Simulation summary

Formula, Space group, Method, Average of the 6 shortest interatomic distances from the Si site [Å]
Ca2O8Si3, "C2/m, #12", DFT-HSE06, 1.806
MgO16P4Si2Zn, "C2/m, #12", DFT-r2SCAN, 1.783
N2SSc8Se3Si2, "C2/m, #12", DFT-r2SCAN, 2.573
MnSe4Si, "C2/m, #12", r2SCAN+rVV10, 2.457
La5O12Si2, "C2/m, #12", DFT-r2SCAN, 1.840